Simulation summary

## YPd2Zn4 in No. 136, (100) slab, film 3.7 angstroms in thickness
HISS results
computed band gap: 0.0 eV

## HfNiBi in No. 51
HSEsol results
computed band gap: 0.0 eV

## SrGaTaO5 in C2/c, (110) surface, 10.4 Å film
HSE06 results
computed band gap: 5.3 eV

## MgRh2Si in No. 63, (001) slab, film 10.5 angstroms in thickness
HISS results
computed band gap: 0.0 eV

## TiTaSn, (001)-oriented film, ca. 7 Å thick
HISS results
computed band gap: 0.0 eV

## MgSc2SnO6 in No. 164, (10-10) slab, film 8.7 angstroms in thickness
HSEsol results
computed band gap: 2.8 eV

## CaGeO3 in No. 148, (11-20) slab, film 5.2 angstroms in thickness
vdW-DF3-opt2 results
computed band gap: 2.9 eV

## BaO3 in Aea2, (010) surface, 7.1 Å film
HSE06 results
computed band gap: 4.3 eV

## TaMo6 in No. 139, (100) slab, film 4.7 angstroms in thickness
r²SCAN+SOC results
computed band gap: 0.0 eV

## RuCo2Ni in R3m, (11-20) surface, 5.1 Å film
HSE06 results
computed band gap: 0.0 eV

## AuCuAl2Te4 in No. 5
HSE06 results
computed band gap: 1.7 eV

## In5GaTeSe5 in Cm, sheet, 2 layers
HISS results
computed band gap: 2.0 eV